Simulation summary

Task: estimate the RPBE ΔSCF on r2SCAN+rVV10 geometries result for a surface Ru atom (bonded to H and 9 Ru, and to Si of the adsorbate; 1.1 Å below the adsorbate-free surface's top heavy atom) beside reacted SiH3(NEt2) (split into C4H11NSi (on O and Ru) and 2 × H (on Ru)) on Ru(0001) with a quarter monolayer of atomic oxygen adsorbed at hcp hollows in a (2×2) arrangement (coverage 0.99 per nm²) (remark: its lab check passed, but had no case like this; other products may be lower).
Answer: Ru 3d5/2 core-level binding energy relative to E_F (calibrated against one experimental peak) 279.68 eV and Ru 3d5/2 CLS relative to the substrate component -0.31 eV

Task: estimate the r2SCAN+rVV10 result for Pt_6 cluster on the clean NiAl(110) surface (lowest form found, unreacted with the surface) (remark: this method missed its lab check; a larger cell may hold a lower, longer shape; rests on an intact structure that is metastable against reacting with the surface).
Answer: ΔE for detaching one adatom to infinite separation on the surface 0.34 eV

Task: estimate the ωB97M-V//ωB97X-D3(BJ) result for the gas-phase reaction Al(CH3)F2 + HF → AlF3 + CH4.
Answer: Eckart transmission coefficient for the highest-energy transition state at 100 °C 1, Eckart transmission coefficient for the highest-energy transition state at 200 °C 1, Eckart transmission coefficient for the highest-energy transition state at 300 °C 1 and Eckart transmission coefficient for the highest-energy transition state at 400 °C 1

Q: What does RPBE ΔSCF on r2SCAN+rVV10 geometries give for a surface Ta atom (bonded to 5 N, and to N of the adsorbate; 0.4 Å below the adsorbate-free surface's top heavy atom; one of 2 alike) beside intact adsorbed W(NtBu)2(NMe2)2 on TaN(100) (cubic, clean, distorted) (coverage 0.65 per nm²) (remark: its lab check passed, but had no case like this; the thin slab distorts; the surface is metastable, as it has a lower form; the slab is probably too thin, so it may be 0.4 eV off; at best metastable, as a reacted form is lower; a bond of the surface opens)?
A: The Ta 4f7/2 CLS relative to the substrate component is -0.19 eV.

Task: estimate the HSE result for a vacancy of In next to interstitial H in zinc-blende InP [F-43m] (charge -1, spin 1/2, about Cs symmetry, nucleus: In with 4 P at 2.53 to 2.59 Å, 6.41 Å from the atom with the most spin, mean of 2 alike).
Answer: site spin magnetisation (Voronoi-cell integration) 0.006 electrons, s-projected spin magnetization within the atom's PAW sphere 0.002 electrons, l = 1 component of the spin population in the atom's PAW sphere 0.005 electrons and d-projected spin magnetization within the atom's PAW sphere 0.001 electrons

Q: What does HSE give for Ca on Al's site next to Si on Al's site in alpha-Al2O3 [R-3c] (charge +1, spin 1/2, about C1 symmetry, nucleus: Al with 6 O at 1.80 to 2.01 Å, 2.0 Å from the atom with the most spin)?
A: The quadrupole coupling constant C_Q(²⁷Al) is -4.43 MHz, the quadrupolar asymmetry parameter η_Q is 0.68, the site spin magnetisation (Voronoi-cell integration) is -0.007 electrons, the s-projected spin magnetization within the atom's PAW sphere is -0.002 electrons, the l = 1 component of the spin population in the atom's PAW sphere is -0.003 electrons and the d-projected spin magnetization within the atom's PAW sphere is -0.002 electrons.

Q: What does transition-state theory with Eckart tunneling on PBE0-D3(BJ)//ωB97X-D3(BJ) give for the gas-phase reaction RhClF5 + HCl → RhCl2F4 + HF (remark: the same calculation in ωB97M-V missed its lab check on rates; in ωB97M-V at 300 °C it's limited by collisions, so only an upper bound; overstated, as the saddle lies below the reactants; another path may be far faster)?
A: The log10 of the high-pressure-limit rate constant (cm³ molecule⁻¹ s⁻¹) at 100 °C is -9.4, the log10 of the high-pressure-limit rate constant (cm³ molecule⁻¹ s⁻¹) at 200 °C is -9.6, the log10 of the high-pressure-limit rate constant (cm³ molecule⁻¹ s⁻¹) at 300 °C is -9.8 and the log10 of the high-pressure-limit rate constant (cm³ molecule⁻¹ s⁻¹) at 400 °C is -10.0.

Q: What does TASK on r2SCAN geometries give for GaAlAs2 (P-4m2) at a substitutional Si doping level of 1.4×10²¹/cm³ (12.5% of Ga positions) (ordered alloy, periodic array of neutral dopants, at the undoped r2SCAN lattice, no spin-orbit coupling) (remark: not checked against measurements; the sampled k-points may miss some valleys)?
A: The Fermi energy above the conduction band edge for jellium doping of the pure host to the same electron density is 0.587 eV.